| compound | symmetry | system | functional | γ_surf [J m⁻²] |
|---|---|---|---|---|
| Sr2PtGe | Amm2 | (001) surface | r2SCAN+rVV10 | 0.60 |